First-principles data

compound, method, remark, 0 K thermochemical limit for the reaction [eV]
the gas-phase dissociative electron attachment e⁻ + SnCl3(OEt) → SnCl3⁻ + OEt, B2GP-PLYP-D3(BJ)//ωB97X-D3(BJ), not checked against measurements; a structure keeps a stray imaginary mode, -1.02